1. tetragonal V5W4 (I4/mmm): PET-MAD-S 1.6 (machine-learned potential) bulk elastic modulus 191 GPa
2. monoclinic HfZr2N3 (P21/m): MACE-MPA-0 (machine-learned potential) bulk elastic modulus 257 GPa
3. orthorhombic FePd2Mn3Ni9 (Imm2): PET-OMat-S (machine-learned potential) bulk elastic modulus 158 GPa
4. Sr3CaPt2Cu2Al8 (Cm): PET-OMat-S (machine-learned potential) bulk elastic modulus 57 GPa
5. tetragonal TiVN2 (P4/mmm): SevenNet-l3i5 (machine-learned potential) bulk elastic modulus 274 GPa
6. tetragonal Fe2NiGa (I4/mmm): DFT (PBEsol) bulk elastic modulus 189 GPa
7. monoclinic Li3Tl2Br5 (C2/m): DFT (PBEsol) bulk elastic modulus 20 GPa
8. tetragonal ScMnPt2 (I4/mmm): DFT (PBEsol) bulk elastic modulus 171 GPa
9. cubic ThIrBi (F-43m): PET-MAD-S 1.6+D3(BJ) (machine-learned potential) bulk elastic modulus 116 GPa
10. tetragonal CdPbP2 (I-42d): PET-MAD-S 1.6 (machine-learned potential) bulk elastic modulus 56 GPa
11. monoclinic Ca2RhF8 (C2/m): SevenNet-l3i5 (machine-learned potential) bulk elastic modulus 61 GPa
12. monoclinic Co2PdPtNi8 (C2/m): SevenNet-0 (machine-learned potential) bulk elastic modulus 247 GPa